Computed values

With r²SCAN+rVV10, we obtain for a loss peak (mostly the O-H stretch of hydrogen-bonded OH bonded to Si; the lower in wavenumber of 2 such) in the infrared difference spectrum (after less before, reacting groups only, field normal to the surface, 20 cm-1 line width) of the step Hf-O-H* + TiCl4 → Hf-O-TiCl3* + HCl (earlier: HfCl4 binds at O-H and loses Cl as HCl, then H2O replaces the grafted group's Cl with OH, releasing HCl (three times)) on OH-terminated α-cristobalite SiO2(101) with 4.9 single Si-OH groups per nm² (1.6 nm² cell) (remark: such values missed their lab check in r2SCAN+rVV10; the product may have lower forms) a harmonic wavenumber of 3331 cm-1.